- tin rhenium selenide SnReSe4 (space group No. 187): LDA density of electronic states g(E) within roughly 0.2 eV on either side of the Fermi level 0.568 states/eV per atom
- intermetallic Fe7Pt4Ni3 (space group No. 6): PBEsol theoretical band gap Eg 0.00 eV
- TaNb3N4 (space group P-6m2), +1% biaxial strain in the (10-10) plane: PBEsol cell volume per atom 10.6 Å³/atom
- Cd5Zn5S2Te8 (space group Cm), +2% biaxial strain in the (100) plane: LDA hole effective mass (harmonic mean over directions) 0.165 m_e
- HfZrCN (space group P4/mmm): r²SCAN B0 261 GPa
- hafnium titanium niobium nitride HfTi2Nb2N5 (space group No. 166), uniaxially strained by -2.4% along [11-20]: PBEsol cell volume per atom 10.1 Å³/atom
- ordered Cs0.5Rb0.5Cl4 (space group No. 7), +1.5% (100) biaxial strain: HSE06@PBE theoretical Eg^dir 3.872 eV
- Ga5InP4As2 (space group Cm): PBEsol hole effective mass (harmonic mean over directions) 0.162 m_e
- manganese iron vanadium oxide MnFe2V2O8 (space group No. 64): r²SCAN maximum site-projected spin moment 4.450 Bohr magnetons
- zirconium niobium chloride ZrNbCl6 (space group No. 225): PBEsol a-axis lattice constant 9.764 Å, ρ_calc 2.832 g/cm^3, average nearest-neighbor distance 2.421 Å
- SnSi5Ge6 (space group No. 156), -1.5% (0001) biaxial strain: r²SCAN out-of-plane strain ε⊥ for the (0001) orientation 0.564 %
- intermetallic AuCuCd2Pb2 (space group No. 22): PBE cell volume per atom 23.0 Å³/atom